Compound, Case, Theory, Remark, E_seg vs. substitutional solute in bulk Ru (E_seg < 0: segregation favored) [eV]
hcp Ru (10-13)[1-210] symmetric tilt grain boundary containing Cl, "substitutional at a Ru site 0.9 Å from the GB plane, one solute per 0.67 nm²", r2SCAN, this method missed its lab check, -0.47